We ran Tersoff (force field) on ordered Si₀.₁₂₅Ge₀.₈₇₅ (No. 215) (biaxially strained by -0.8% in the (111) plane) and found that its energy relative to the unstrained structure is 1.703 meV per atom and its mean in-plane stress (negative in compression) is -1.549 GPa.
When omeiite (OsAs₂) (No. 58) (biaxially strained by +0.5% in the (010) plane) is calculated with DFT (LDA), the energy relative to the unstrained structure is 1.096 meV per atom and the mean in-plane stress (negative in compression) is 2.003 GPa.